Computed values

| Compound | Case | Functional | Remark | Result |
|---|---|---|---|---|
| amorphous indium zinc oxide with an atomic In:Zn ratio of 2:1 | 24 Zn atoms, quenched structure 5, no defects | HSE06 on r²SCAN geometries | such values missed their lab check; a learned potential made the glass | average magnitude of the ⁶⁷Zn quadrupole coupling constant C_Q over all Zn atoms 22.1 MHz; ⁶⁷Zn QCC C_Q (mean magnitude over the 17 atoms with oxygen coordination number 4) 23.3 MHz; ⁶⁷Zn QCC C_Q (mean magnitude over the 7 atoms with oxygen coordination number 5) 19.4 MHz |
| amorphous InGaZnO_x (In/Ga/Zn molar ratio 5/1/3) | defect-free | LAK on r²SCAN geometries | such values missed their lab check; a learned potential made the glass | mean size of the quadrupole coupling C_Q of ⁶⁷Zn, highest of 6 quenched samples 22.3 MHz; 1σ variation of the mean ⁶⁷Zn C_Q magnitude across 6 quenched samples 1.0 MHz; average magnitude of the ⁷¹Ga quadrupole coupling constant C_Q, mean of 6 quenched samples 14.9 MHz; average magnitude of the ⁷¹Ga quadrupole coupling constant C_Q, minimum of 6 quenched samples 11.2 MHz; mean size of the quadrupole coupling C_Q of ⁷¹Ga, highest of 6 quenched samples 17.7 MHz; 1σ inter-sample scatter of the mean ⁷¹Ga NQCC magnitude, C_Q, over 6 quenched models 2.3 MHz |